Calculated properties

When a C atom (bonded to 2 N and C; one of 2 alike) of intact adsorbed bis(N,N'-diisopropylacetamidinato)magnesium on α-cristobalite SiO2(101) with 4.9 single silanols per nm² (coverage 0.61 per nm²) is calculated with HSE06 ΔSCF on r2SCAN+rVV10 geometries (remark: its lab check passed, but had no case like this; at best metastable, as a reacted form is lower), the BE(C 1s) relative to E$_{vac}$ of the surface prior to adsorption (single-line experimental calibration) is 292.01 eV.

We ran r2SCAN ΔSCF on r2SCAN+rVV10 geometries on a C atom (bonded to O and Co, and to O of the surface; one of 2 alike) of intact adsorbed CoCp(CO)2 on bare monoclinic HfO2(001) (coverage 0.95 per nm²) (remark: its lab check passed, but had no case like this; the surface is metastable, as it has a lower form; a bond of the surface opens; less sure, as electrons probably drifted into a level that the hole pulls down) and found that its BE(C 1s) relative to E$_{vac}$ of the surface prior to adsorption (single-line experimental calibration) is 292.68 eV.